1. NiWP2 [P63/mmc]: PBEsol+DMFT largest lasting moment of a d shell in the paramagnet 0.030 μB, largest instantaneous moment of a d shell 0.997 μB, mass enhancement of the quasiparticles 1.084